{"formula": "Cs3NdAc2Se6", "sg": "C2/m", "xc": "r2SCAN+rVV10", "density of states effective mass for electrons [mₑ]": 1.2, "CB effective density of states at 300 K [cm⁻³]": 3.2e+19, "splitting between the lowest and second-lowest conduction bands [eV]": 0.35, "effective hole mass [mₑ]": 1.2, "valence band DOS mass [mₑ]": 2.3, "VB effective density of states at 300 K [cm⁻³]": 8.7e+19}
{"formula": "monoclinic Cu2 F6 Pd1", "sg": "C2/c", "xc": "r2SCAN meta-GGA", "density of states effective mass for electrons [mₑ]": 5.9, "CB effective density of states at 300 K [cm⁻³]": 3.6e+20, "separation between the lowest conduction band and the next one of the same spin [eV]": 0.09, "effective hole mass [mₑ]": 27, "valence band DOS mass [mₑ]": 21, "VB effective density of states at 300 K [cm⁻³]": 2.4e+21}
{"formula": "trigonal Ba1 Mn1 P2 S8", "sg": "P3̄", "xc": "r2SCAN meta-GGA", "density of states effective mass for electrons [mₑ]": 3.7, "CB effective density of states at 300 K [cm⁻³]": 1.8e+20, "separation between the lowest conduction band and the next one of the same spin [eV]": 0.20, "opposite-spin CB edge relative to the overall CB minimum [eV]": 0.68, "effective hole mass [mₑ]": 1.3, "valence band DOS mass [mₑ]": 1.5}
{"formula": "orthorhombic Ca1 Cd1 Li2 Sb2", "sg": "Pmc2₁", "xc": "r2SCAN meta-GGA", "density of states effective mass for electrons [mₑ]": 0.92, "CB effective density of states at 300 K [cm⁻³]": 2.2e+19, "splitting between the lowest and second-lowest conduction bands [eV]": 0.25, "effective hole mass [mₑ]": 0.39, "valence band DOS mass [mₑ]": 1.4, "VB effective density of states at 300 K [cm⁻³]": 4e+19}
{"formula": "HgCdZnF6", "sg": "P-31c", "xc": "r2SCAN meta-GGA", "density of states effective mass for electrons [mₑ]": 0.46, "CB effective density of states at 300 K [cm⁻³]": 7.7e+18, "splitting between the lowest and second-lowest conduction bands [eV]": 1.44, "effective hole mass [mₑ]": 8.6, "valence band DOS mass [mₑ]": 15, "VB effective density of states at 300 K [cm⁻³]": 1.5e+21}
{"formula": "tetragonal As1 Br1 Zn2", "sg": "I4̄2d", "xc": "r2SCAN+rVV10", "density of states effective mass for electrons [mₑ]": 0.14, "CB effective density of states at 300 K [cm⁻³]": 1.4e+18, "splitting between the lowest and second-lowest conduction bands [eV]": 1.24, "effective hole mass [mₑ]": 0.77, "valence band DOS mass [mₑ]": 2.7, "VB effective density of states at 300 K [cm⁻³]": 1.1e+20}
{"formula": "orthorhombic Mn2 O9 P2", "sg": "Pnma", "xc": "r2SCAN+U", "density of states effective mass for electrons [mₑ]": 3.0, "CB effective density of states at 300 K [cm⁻³]": 1.3e+20, "separation between the lowest conduction band and the next one of the same spin [eV]": 0.00, "effective hole mass [mₑ]": 10, "valence band DOS mass [mₑ]": 5.1, "VB effective density of states at 300 K [cm⁻³]": 2.9e+20}
{"formula": "orthorhombic Cd1 Fr1 Gd1 Te3", "sg": "Cmcm", "xc": "r2SCAN+rVV10", "density of states effective mass for electrons [mₑ]": 24, "CB effective density of states at 300 K [cm⁻³]": 3e+21, "separation between the lowest conduction band and the next one of the same spin [eV]": 0.00, "effective hole mass [mₑ]": 0.57, "valence band DOS mass [mₑ]": 0.87, "VB effective density of states at 300 K [cm⁻³]": 2e+19}
{"formula": "orthorhombic Mn6 O11 Sr1", "sg": "Cmc2₁", "xc": "r2SCAN+U", "density of states effective mass for electrons [mₑ]": 5.8, "CB effective density of states at 300 K [cm⁻³]": 3.5e+20, "separation between the lowest conduction band and the next one of the same spin [eV]": 0.18, "effective hole mass [mₑ]": 4.6, "valence band DOS mass [mₑ]": 4.5, "VB effective density of states at 300 K [cm⁻³]": 2.4e+20}
{"formula": "Be2(BO3)F", "sg": "R-3c", "xc": "r2SCAN meta-GGA", "density of states effective mass for electrons [mₑ]": 0.62, "CB effective density of states at 300 K [cm⁻³]": 1.2e+19, "splitting between the lowest and second-lowest conduction bands [eV]": 1.93, "effective hole mass [mₑ]": 2.3, "valence band DOS mass [mₑ]": 3.7, "VB effective density of states at 300 K [cm⁻³]": 1.8e+20}
{"formula": "monoclinic C₈H₁₄O₁₂Sr₂", "sg": "P2₁/c", "xc": "r2SCAN+rVV10", "density of states effective mass for electrons [mₑ]": 5.1, "CB effective density of states at 300 K [cm⁻³]": 2.9e+20, "splitting between the lowest and second-lowest conduction bands [eV]": 0.00, "effective hole mass [mₑ]": 12, "valence band DOS mass [mₑ]": 12, "VB effective density of states at 300 K [cm⁻³]": 1.1e+21}
{"formula": "orthorhombic Ca1 Cl5 Cs2 Na1", "sg": "Cmc2₁", "xc": "r2SCAN+rVV10", "density of states effective mass for electrons [mₑ]": 0.65, "CB effective density of states at 300 K [cm⁻³]": 1.3e+19, "splitting between the lowest and second-lowest conduction bands [eV]": 0.04, "effective hole mass [mₑ]": 16, "valence band DOS mass [mₑ]": 20, "VB effective density of states at 300 K [cm⁻³]": 2.3e+21}
{"formula": "P", "sg": "P-3m1", "xc": "r2SCAN+rVV10", "density of states effective mass for electrons [mₑ]": 1.2, "CB effective density of states at 300 K [cm⁻³]": 3.4e+19, "splitting between the lowest and second-lowest conduction bands [eV]": 1.75, "effective hole mass [mₑ]": 0.56, "valence band DOS mass [mₑ]": 2.1, "VB effective density of states at 300 K [cm⁻³]": 7.5e+19, "experiment": "P (black phosphorus, Cmce): hole mass = 0.436 m_e (single crystal, cyclotron mass, field perpendicular to ab plane, 10.4 meV, cyclotron resonance)"}
{"formula": "Cu2(PO4)F", "sg": "C2/c", "xc": "r2SCAN meta-GGA", "density of states effective mass for electrons [mₑ]": 11, "CB effective density of states at 300 K [cm⁻³]": 9.6e+20, "separation between the lowest conduction band and the next one of the same spin [eV]": 0.07, "effective hole mass [mₑ]": 18, "valence band DOS mass [mₑ]": 15, "VB effective density of states at 300 K [cm⁻³]": 1.4e+21}
{"formula": "tetragonal La2 Mo1 O5", "sg": "I4/m", "xc": "r2SCAN+U", "density of states effective mass for electrons [mₑ]": 12, "CB effective density of states at 300 K [cm⁻³]": 1.1e+21, "separation between the lowest conduction band and the next one of the same spin [eV]": 0.00, "effective hole mass [mₑ]": 6.7, "valence band DOS mass [mₑ]": 11, "VB effective density of states at 300 K [cm⁻³]": 8.8e+20}
{"formula": "monoclinic Cr1 Cs2 F10 H4", "sg": "P2₁/c", "xc": "r2SCAN+U", "density of states effective mass for electrons [mₑ]": 24, "CB effective density of states at 300 K [cm⁻³]": 2.9e+21, "separation between the lowest conduction band and the next one of the same spin [eV]": 0.00, "opposite-spin CB edge relative to the overall CB minimum [eV]": 1.46, "valence band DOS mass [mₑ]": 17, "VB effective density of states at 300 K [cm⁻³]": 1.8e+21}
{"formula": "SrTeSe2", "sg": "Cmc21", "xc": "r2SCAN+rVV10", "density of states effective mass for electrons [mₑ]": 0.98, "CB effective density of states at 300 K [cm⁻³]": 2.4e+19, "splitting between the lowest and second-lowest conduction bands [eV]": 0.56, "effective hole mass [mₑ]": 1.0, "valence band DOS mass [mₑ]": 1.6, "VB effective density of states at 300 K [cm⁻³]": 5e+19}
{"formula": "rhombohedral As1 Ba8 Cl4 P3", "sg": "R3̄m", "xc": "r2SCAN+rVV10", "density of states effective mass for electrons [mₑ]": 1.1, "CB effective density of states at 300 K [cm⁻³]": 3e+19, "splitting between the lowest and second-lowest conduction bands [eV]": 0.00, "effective hole mass [mₑ]": 4.1, "valence band DOS mass [mₑ]": 8.0, "VB effective density of states at 300 K [cm⁻³]": 5.7e+20}
{"formula": "orthorhombic Au1 Ba1 Ce1 S1 Se2", "sg": "Cmcm", "xc": "r2SCAN+rVV10", "density of states effective mass for electrons [mₑ]": 1.0, "CB effective density of states at 300 K [cm⁻³]": 2.7e+19, "separation between the lowest conduction band and the next one of the same spin [eV]": 0.03, "valence band DOS mass [mₑ]": 29, "VB effective density of states at 300 K [cm⁻³]": 3.9e+21, "splitting between the top valence band and the next same-spin band [eV]": 0.00}
{"formula": "Li2ScNpF8", "sg": "C2", "xc": "r2SCAN meta-GGA", "density of states effective mass for electrons [mₑ]": 6.4, "CB effective density of states at 300 K [cm⁻³]": 4e+20, "separation between the lowest conduction band and the next one of the same spin [eV]": 0.27, "opposite-spin CB edge relative to the overall CB minimum [eV]": 0.08, "valence band DOS mass [mₑ]": 41, "VB effective density of states at 300 K [cm⁻³]": 6.6e+21}
{"formula": "tetragonal Cs2 O9 V4", "sg": "I4̄2d", "xc": "r2SCAN+U", "density of states effective mass for electrons [mₑ]": 15, "CB effective density of states at 300 K [cm⁻³]": 1.5e+21, "separation between the lowest conduction band and the next one of the same spin [eV]": 0.00, "effective hole mass [mₑ]": 19, "valence band DOS mass [mₑ]": 16, "VB effective density of states at 300 K [cm⁻³]": 1.7e+21}
{"formula": "Ba3Bi2Se6", "sg": "C2/m", "xc": "r2SCAN+rVV10", "density of states effective mass for electrons [mₑ]": 0.89, "CB effective density of states at 300 K [cm⁻³]": 2.1e+19, "splitting between the lowest and second-lowest conduction bands [eV]": 0.86, "effective hole mass [mₑ]": 3.4, "valence band DOS mass [mₑ]": 4.2, "VB effective density of states at 300 K [cm⁻³]": 2.2e+20}
{"formula": "tetragonal Bi1 Fe1 O4", "sg": "I4₁/a", "xc": "r2SCAN+U", "density of states effective mass for electrons [mₑ]": 0.19, "CB effective density of states at 300 K [cm⁻³]": 2e+18, "separation between the lowest conduction band and the next one of the same spin [eV]": 1.56, "effective hole mass [mₑ]": 5.6, "valence band DOS mass [mₑ]": 12, "VB effective density of states at 300 K [cm⁻³]": 1.1e+21}
{"formula": "orthorhombic Ca1 F7 Hf1 Tl1", "sg": "Cmcm", "xc": "r2SCAN meta-GGA", "density of states effective mass for electrons [mₑ]": 1.8, "CB effective density of states at 300 K [cm⁻³]": 6.1e+19, "splitting between the lowest and second-lowest conduction bands [eV]": 0.67, "effective hole mass [mₑ]": 6.6, "valence band DOS mass [mₑ]": 8.0, "VB effective density of states at 300 K [cm⁻³]": 5.7e+20}
{"formula": "cubic Al1 Nb4 Se4 Te4", "sg": "F4̄3m", "xc": "r2SCAN+rVV10", "density of states effective mass for electrons [mₑ]": 2.5, "CB effective density of states at 300 K [cm⁻³]": 9.7e+19, "separation between the lowest conduction band and the next one of the same spin [eV]": 0.23, "opposite-spin CB edge relative to the overall CB minimum [eV]": 0.12, "effective hole mass [mₑ]": 6.2, "valence band DOS mass [mₑ]": 6.3}
{"formula": "AlGeP", "sg": "P3m1", "xc": "r2SCAN meta-GGA", "density of states effective mass for electrons [mₑ]": 1.3, "CB effective density of states at 300 K [cm⁻³]": 3.5e+19, "splitting between the lowest and second-lowest conduction bands [eV]": 0.39, "effective hole mass [mₑ]": 0.39, "valence band DOS mass [mₑ]": 1.1, "VB effective density of states at 300 K [cm⁻³]": 2.8e+19}
{"formula": "PdCl3", "sg": "C2/c", "xc": "r2SCAN meta-GGA", "density of states effective mass for electrons [mₑ]": 1.1, "CB effective density of states at 300 K [cm⁻³]": 3e+19, "splitting between the lowest and second-lowest conduction bands [eV]": 0.18, "effective hole mass [mₑ]": 1.7, "valence band DOS mass [mₑ]": 3.5, "VB effective density of states at 300 K [cm⁻³]": 1.6e+20}
{"formula": "orthorhombic Ba3 O7 Sn2", "sg": "Cmmm", "xc": "r2SCAN+rVV10", "density of states effective mass for electrons [mₑ]": 0.34, "CB effective density of states at 300 K [cm⁻³]": 4.9e+18, "splitting between the lowest and second-lowest conduction bands [eV]": 1.70, "effective hole mass [mₑ]": 2.6, "valence band DOS mass [mₑ]": 3.5, "VB effective density of states at 300 K [cm⁻³]": 1.6e+20}
{"formula": "monoclinic K1 Li1 Pa1 S3", "sg": "P2₁/m", "xc": "r2SCAN+rVV10", "density of states effective mass for electrons [mₑ]": 7.5, "CB effective density of states at 300 K [cm⁻³]": 5.2e+20, "separation between the lowest conduction band and the next one of the same spin [eV]": 0.05, "valence band DOS mass [mₑ]": 20, "VB effective density of states at 300 K [cm⁻³]": 2.3e+21, "splitting between the top valence band and the next same-spin band [eV]": 0.08}
{"formula": "monoclinic Ba2 O5 Y2", "sg": "C2/m", "xc": "r2SCAN meta-GGA", "density of states effective mass for electrons [mₑ]": 1.2, "CB effective density of states at 300 K [cm⁻³]": 3.2e+19, "splitting between the lowest and second-lowest conduction bands [eV]": 1.53, "effective hole mass [mₑ]": 1.5, "valence band DOS mass [mₑ]": 2.5, "VB effective density of states at 300 K [cm⁻³]": 1e+20}
{"formula": "orthorhombic C₉H₁₄Cl₃HgN", "sg": "Ama2", "xc": "r2SCAN+rVV10", "density of states effective mass for electrons [mₑ]": 1.6, "CB effective density of states at 300 K [cm⁻³]": 5.2e+19, "splitting between the lowest and second-lowest conduction bands [eV]": 0.30, "effective hole mass [mₑ]": 2.9, "valence band DOS mass [mₑ]": 3.9, "VB effective density of states at 300 K [cm⁻³]": 2e+20}
{"formula": "monoclinic Co1 La4 O8", "sg": "C2/c", "xc": "r2SCAN+U", "density of states effective mass for electrons [mₑ]": 2.2, "CB effective density of states at 300 K [cm⁻³]": 8e+19, "separation between the lowest conduction band and the next one of the same spin [eV]": 0.04, "opposite-spin CB edge relative to the overall CB minimum [eV]": 0.18, "effective hole mass [mₑ]": 4.1, "valence band DOS mass [mₑ]": 5.9}